DFT results

Crystal & System & Functional & Remark & Result \\
\hline
β-Si3N4(0001) with 6.0 OH/nm² and 6.0 NH/nm² & reaction Ru(tmm)(CO)3 → Ru(tmm)(CO)2* + CO (Ru(tmm)(CO)3 = tricarbonyl(trimethylenemethane)ruthenium) at a full inhibitor layer of (dimethylamino)trimethylsilane (bound by SiMe3(NMe2) + H* → SiC3H9* + C2H7N; 2.0 per nm²), less one molecule per cell,, 10 Pa gas pressure, 1.50 nm² cell & transition-state theory on optB88-vdW//r2SCAN+rVV10 & not checked against measurements; an unconfirmed saddle; the slab has a lower form; with estimated vibrations & Arrhenius activation energy of the reaction from the adsorbed state at 250 °C 1.53 eV; log10 of the first-order rate constant for reaction of the adsorbed species, in s⁻¹, at 250 °C -1.2; base-10 logarithm of the reverse rate coefficient in s⁻¹ at 250 °C 9.0; log10 of the reaction probability at 250 °C -11.7 \\
Ru(0001) (clean surface) & reaction Ta(NMe2)5 → C10H29N5Ta* + H* (by C-H scission; Ta(NMe2)5 = pentakis(dimethylamido)tantalum) at a full inhibitor layer of acetic acid (bound by AcOH → C2H3O2* + ½ H2; 7.6 per nm²), 10 Pa gas pressure, 1.57 nm² cell & transition-state theory on r2SCAN+rVV10 & not checked against measurements; from a constrained structure, not a true saddle; the inhibitors move aside, over an unknown barrier; with estimated vibrations & Arrhenius activation energy of the reaction from the adsorbed state at 250 °C 4.50 eV; base-10 logarithm of the Arrhenius A factor for reaction from the adsorbed precursor state in s⁻¹ at 250 °C 9.6; log10 of the first-order rate constant for reaction of the adsorbed species, in s⁻¹, at 250 °C -33.8; log10 of the reaction probability at 250 °C -48.5 \\
amorphous SiO2 surface with an OH density of 4.1 nm⁻² & reaction [C4H6O2]H* + RuO4 → [C4H6O2]ORuO2(OH)* at a full inhibitor layer of butanoic acid (bound by nPrCOOH + OH* → C4H7O2* + H2O; 3.4 per nm²), 10 Pa gas pressure, 1.45 nm² cell & transition-state theory on optB88-vdW//r2SCAN+rVV10 & not checked against measurements; one patch of a glass that a learned potential made; the slab has a lower form; with estimated vibrations & Arrhenius activation energy of the reaction from the adsorbed state at 250 °C 0.96 eV; log10 of the first-order rate constant for reaction of the adsorbed species, in s⁻¹, at 250 °C 3.1; base-10 logarithm of the reverse rate coefficient in s⁻¹ at 250 °C -2.5; log10 of the reaction probability at 250 °C -7.6 \\
(0001) face of 4H-SiC with a single OH on every outermost silicon & reaction Ru(tmm)(CO)3 → Ru(tmm)(CO)2* + CO (Ru(tmm)(CO)3 = tricarbonyl(trimethylenemethane)ruthenium), 10 Pa gas pressure, 0.98 nm² cell & transition-state theory on optB88-vdW//r2SCAN+rVV10 & r2SCAN+rVV10 missed its lab check on sticking probabilities; a higher saddle may lie on the way; on the hexagonally stacked one of this polytype's two terraces & Arrhenius activation energy of the reaction from the adsorbed state at 250 °C 1.74 eV; log10 of the first-order rate constant for reaction of the adsorbed species, in s⁻¹, at 250 °C -3.5; log10 of the reaction probability at 250 °C -15.8 \\